Computed values

We ran PET-OMAD-S+D3(BJ) (machine-learned potential) on SrInGeH (P3m1) and found that its elastic modulus C44 is 34.70 GPa, its VRH Poisson's ratio is 0.235, its longitudinal wave speed cL in a polycrystal is 3.899 km/s, its transverse wave speed cT in a polycrystalline solid is 2.294 km/s and its Debye temperature from elastic constants is 278.6 K.